Computed values

Q: What does DFT (r2SCAN) give for a Si dangling bond (backed by three N) with added H near the interface of SiO2 on Si3N4 (model 2) (5.4 Å into the amorphous Si3N4 from interface 1) (remark: one site in one model; a lower structure may be missing; not checked against measurements)?
A: The binding energy (positive if bound) relative to a free H atom (charge 0 before and after) is 3.66 eV and the binding energy (positive if bound) relative to a free H atom (Fermi level at the VBM of amorphous Si3N4) is 2.62 eV.

Task: estimate the HISS result for Cu on Ga's site with added H near the interface of amorphous Al2O3 on amorphous InGaZnO4 (1.9 Å into the amorphous InGaZnO4 from interface 1) (remark: one site in one model; includes a wider rearrangement of the stack; its depth differs with its charge; not checked against measurements).
Answer: binding energy (positive if bound) relative to a free H atom (charge +2 before and after) 4.24 eV, binding energy (positive if bound) relative to a free H atom (charge +1 before and after) 4.11 eV, binding energy (positive if bound) relative to a free H atom (Fermi level at the VBM of amorphous InGaZnO4) 5.57 eV and binding energy (positive if bound) relative to a free H atom (Fermi level at mid-gap of amorphous InGaZnO4) 4.68 eV

Q: What does DFT (r2SCAN) give for substitutional Sn on the Ga site plus added H near the a-SiO2/a-InGaZnO4 heterointerface (interface model 2) (6.3 Å into the amorphous InGaZnO4 from interface 1) (remark: one site in one model; not checked against measurements)?
A: The binding energy (positive if bound) relative to a free H atom (Fermi level at the VBM of amorphous InGaZnO4) is 4.86 eV, the binding energy (positive if bound) relative to a free H atom (Fermi level at mid-gap of amorphous InGaZnO4) is 4.10 eV and the binding energy (positive if bound) relative to a free H atom (Fermi level at the CBM of amorphous InGaZnO4) is 3.35 eV.

Task: estimate the HISS result for V_O with added H near the a-HfO2/a-InGa3Zn2O8 interface (0.7 Å into the amorphous InGa3Zn2O8 from interface 2) (remark: one site in one model; a lower structure may be missing; not checked against measurements).
Answer: binding energy (positive if bound) relative to a free H atom (Fermi level at the CBM of amorphous InGa3Zn2O8) 2.54 eV

Q: What does DFT (r2SCAN) give for V_O with added H near the a-Al2O3/a-InGa3Zn2O8 interface (2.6 Å into the amorphous InGa3Zn2O8 from interface 1) (remark: one site in one model; includes a wider rearrangement of the stack; a lower structure may be missing; the passivant doesn't stay bonded at the defect; not checked against measurements)?
A: The binding energy (positive if bound) relative to a free H atom (Fermi level at the VBM of amorphous InGa3Zn2O8) is 4.38 eV, the binding energy (positive if bound) relative to a free H atom (Fermi level at mid-gap of amorphous InGa3Zn2O8) is 3.53 eV and the binding energy (positive if bound) relative to a free H atom (Fermi level at the CBM of amorphous InGa3Zn2O8) is 2.67 eV.

Task: estimate the hybrid DFT (HSE06) result for a C dangling bond (backed by three Si) with added H near the interface of SiO2 on the polar faces of 4H-SiC (model 3) (0.9 Å into the 4H-SiC from interface 2, the C face, (000-1), of 4H-SiC against SiO2) (remark: one site in one model; a lower structure may be missing; this method missed its lab check).
Answer: binding energy (positive if bound) relative to a free H atom (charge 0 before and after) 4.38 eV, binding energy (positive if bound) relative to a free H atom (Fermi level at the VBM of 4H-SiC) 4.38 eV, binding energy (positive if bound) relative to a free H atom (Fermi level at mid-gap of 4H-SiC) 4.38 eV and binding energy (positive if bound) relative to a free H atom (Fermi level at the CBM of 4H-SiC) 3.21 eV

Q: What does DFT (r2SCAN) give for Sn on In's site with added H near the interface of amorphous HfO2 on amorphous In3GaZn2O8 (3.1 Å into the amorphous In3GaZn2O8 from interface 1) (remark: one site in one model; not checked against measurements)?
A: The binding energy (positive if bound) relative to a free H atom (Fermi level at the VBM of amorphous In3GaZn2O8) is 3.94 eV, the binding energy (positive if bound) relative to a free H atom (Fermi level at mid-gap of amorphous In3GaZn2O8) is 3.35 eV and the binding energy (positive if bound) relative to a free H atom (Fermi level at the CBM of amorphous In3GaZn2O8) is 2.76 eV.

Q: What does DFT (r2SCAN) give for V_O with added H near the a-HfO2/a-In2O3 interface (2.4 Å into the amorphous In2O3 from interface 1) (remark: one site in one model; a lower structure may be missing; the passivant doesn't stay bonded at the defect; includes a wider rearrangement of the stack; not checked against measurements)?
A: The binding energy (positive if bound) relative to a free H atom (Fermi level at the VBM of amorphous In2O3) is 4.33 eV, the binding energy (positive if bound) relative to a free H atom (Fermi level at mid-gap of amorphous In2O3) is 3.77 eV and the binding energy (positive if bound) relative to a free H atom (Fermi level at the CBM of amorphous In2O3) is 3.20 eV.

Q: What does HISS give for W substituting for In, with extra H, close to the interface of amorphous Al2O3 with bixbyite-type In2O3(001) (6.6 Å into the bixbyite In2O3 from interface 1) (remark: one site in one model; the passivant doesn't stay bonded at the defect; an unsure charge correction; not checked against measurements)?
A: The binding energy (positive if bound) relative to a free H atom (Fermi level at the VBM of bixbyite In2O3) is 5.37 eV and the binding energy (positive if bound) relative to a free H atom (Fermi level at mid-gap of bixbyite In2O3) is 3.59 eV.

Task: estimate the hybrid DFT (HSE06) result for V_O with added H near the a-Al2O3/a-In3GaZn2O8 interface (5.2 Å into the amorphous Al2O3 from interface 1) (remark: one site in one model; a nearby site is lower; a lower state of another sort isn't counted; a lower structure may be missing; the passivant doesn't stay bonded at the defect; includes a wider rearrangement of the stack; not checked against measurements).
Answer: binding energy (positive if bound) relative to a free H atom (Fermi level at the VBM of amorphous In3GaZn2O8) 5.88 eV, binding energy (positive if bound) relative to a free H atom (Fermi level at mid-gap of amorphous In3GaZn2O8) 4.75 eV and binding energy (positive if bound) relative to a free H atom (Fermi level at the CBM of amorphous In3GaZn2O8) 3.62 eV

Task: estimate the hybrid DFT (HSE06) result for an N dangling bond (backed by three Ga) with added H near the interface of SiO2 on the polar faces of GaN (1.0 Å into the GaN from interface 2, the N face, (000-1), of GaN against SiO2) (remark: one site in one model; a lower structure may be missing; not checked against measurements).
Answer: binding energy (positive if bound) relative to a free H atom (charge 0 before and after) 4.91 eV, binding energy (positive if bound) relative to a free H atom (Fermi level at the VBM of GaN) 4.91 eV, binding energy (positive if bound) relative to a free H atom (Fermi level at mid-gap of GaN) 4.91 eV and binding energy (positive if bound) relative to a free H atom (Fermi level at the CBM of GaN) 3.38 eV

Q: What does hybrid DFT (HSE06) give for trivalent Si (bonded to one Ge, one O and one Si) with added H near the interface of the HfO2/SiO2 gate dielectric with strained Si0.5Ge0.5(001) lattice-matched to Si (0.6 Å into the Si0.5Ge0.5 from interface 1, the upper (001) face of Si0.5Ge0.5 against SiO2) (remark: one site in one model; a lower structure may be missing; this method missed its lab check)?
A: The binding energy (positive if bound) relative to a free H atom (charge 0 before and after) is 3.52 eV, the binding energy (positive if bound) relative to a free H atom (Fermi level at the VBM of Si0.5Ge0.5) is 3.52 eV, the binding energy (positive if bound) relative to a free H atom (Fermi level at mid-gap of Si0.5Ge0.5) is 3.52 eV and the binding energy (positive if bound) relative to a free H atom (Fermi level at the CBM of Si0.5Ge0.5) is 3.52 eV.